| formula | symmetry | case | theory | remark | largest local spin magnetic moment μ$_{spin}$ [μB] |
|---|---|---|---|---|---|
| CrAl | Fd$\bar{3}$m | - | LAK | - | 3.095 |
| Hf$_{2}$Zr$_{2}$VSe$_{10}$ | C2/m | sheet, 1 layer thick | HSE06+D3(BJ) | - | 1.209 |
| Co$_{2}$Ge$_{3}$O$_{8}$ (100) surface | C2/m | thickness t = 9.5 Å | DFT (PBEsol) | - | 2.503 |
| MgVO3 | Cmcm | (110) surface, 18.6 Å film | r2SCAN meta-GGA | - | 0.790 |
| GeCu$_{2}$O$_{4}$ | C2/c | copper-site silver, on 1 of 8 sublattice sites | r2SCAN meta-GGA | - | 0.685 |
| Mg$_{2}$TiAu$_{3}$ (101) surface | P4/mmm | thickness t = 6.0 Å | r²SCAN+D3(BJ)-ATM | - | 0.985 |
| UO$_{2}$Br | Cmcm | sheet, 1 layer thick | r²SCAN+D3(BJ) | - | 0.860 |
| Ba$_{2}$CuF$_{6}$ | Cmce | - | HSE06 hybrid DFT | - | 0.806 |
| MnCrAlO$_{4}$ spinel | Imma | - | DFT (PBEsol) | - | 3.969 |
| LaCr$_{2}$Si$_{2}$C | P4/mmm | neutral silicon-on-chromium antisite, simulation box of 24 atoms | r2SCAN meta-GGA | doubtful | 1.698 |
| Ti$_{3}$Pt$_{2}$Zn | Pmma | - | HSE06 hybrid DFT | doubtful | 0.707 |
| Cr$_{2}$Ag$_{2}$SbS$_{6}$ | C2/m | - | r²SCAN+rVV10 | - | 2.752 |